LDA run on Ge4As3PSe4 [P1, #1] (remark: doubtful: it includes the strain energy of another functional's geometry) finished: ΔH_mix relative to GeAsSe (C2/m) and GePSe (C2/m) = 3.004 meV/atom